rhombohedral B₃AlP₂As₂ (R3m, no. 160) | WC | computed E_g 0.00 eV
tetragonal SrRu₂P₂ (I4/mmm, no. 139) | LAK | computed E_g 0.00 eV
triclinic BaAu₂SiS₃Se (P1, no. 1) | PBEsol+D3 | computed E_g 0.94 eV
cubic CrMn₂Ni (Fm3̄m, no. 225) | r²SCAN+rVV10 | computed E_g 0.00 eV
monoclinic Hg₃AsClI₂ (Pm, no. 6) | B3PW91 | computed E_g 1.30 eV
orthorhombic MgHfZnGa (Pmmm, no. 47), ε_biax = +1.5% in the (010) plane | hybrid DFT (HSE06) | computed E_g 0.00 eV
tetragonal ZrRuIrSi₂ (I4̄m2, no. 119), lattice fixed to that of ZrRuCoSi₂ | HISS | computed E_g 0.00 eV
monoclinic ZnSnS₂ (C2/m, no. 12) | HSEsol | computed E_g 0.22 eV
In3Ga2AsSb4 (R3m), -2.25% uniaxial strain along [0001], other dimensions held | DFT-PBEsol | computed E_g 0.00 eV
monoclinic Hf₂PtSe₃STe₂ (Cm, no. 8), ε_biax = +2% in the (001) plane | OFR2 | computed E_g 0.32 eV
tetragonal ScAl₂N₃ (I4̄m2, no. 119), -1% [001] uniaxial strain | hybrid DFT (HSE06) | computed E_g 3.60 eV
triclinic Zn₂SnSiSbP₃ (P1, no. 1) | r²SCAN+rVV10 | computed E_g 0.96 eV
orthorhombic K₂PdCl₃Br (Amm2, no. 38) | hybrid DFT (HSE06) | computed E_g 2.91 eV
hexagonal CuAl₆Si₂ (P6̄2m, no. 189) | hybrid DFT (HSE06) | computed E_g 0.00 eV
rhombohedral moly disulfide | rev-vdW-DF2 | computed E_g 0.85 eV
trigonal InCdBiCl₆ (P312, no. 149) | rev-vdW-DF2 | computed E_g 3.19 eV